Simulation summary

| formula | space group | system | method | result |
|---|---|---|---|---|
| LiAg2Cd | P4/mmm | - | PET-MAD-S 1.6 (machine-learned potential) | C44 42.97 GPa; Poisson's ratio (Voigt–Reuss–Hill average) 0.358 |
| Ir5Sn7 | I4mm | antimony atom occupying a tin lattice site (site 2 of 3), 14.3% Sb doping | GGA-PBEsol | D(E) averaged from about 0.4 eV below to about 0.4 eV above EF 0.297 states/eV per atom |
| L10 NiFe | P4/mmm | (110) surface, 7.0 Å film | GGA-PBEsol | E_surf 2.8 J m-2 |
| ordered In0.8Al0.2As | Cm | (010) surface plane, film thickness 8.6 Å | HSE | theoretical electronic band gap 1.6 eV |
| HfO2 | Pca21 | neutral Hf vacancy, 24-atom cell | WC | net spin magnetic moment per cell 4 μB; highest spin moment of any atom 0.905 μB |
| ZrSnS2TeSe | - | sheet | PET-OMAD-S (machine-learned potential) | ΔEf -0.8 eV atom⁻¹ |
| Zr2CS MAX phase | P63/mmc | N substituting for S, 25% N | r²SCAN | lattice parameter a 3.376 Å; unit cell dimension c 12.00 Å; mean distance between the dopant and its 6 nearest neighbours 2.442 Å; relative change in mean atomic volume -4.582 % |
| ScInZr2N4 | R3m | neutral Zr vacancy (site 2 of 2), 32-atom cell | r²SCAN+rVV10 | D(E) averaged from about 0.4 eV below to about 0.4 eV above EF 0.122 states/eV per atom |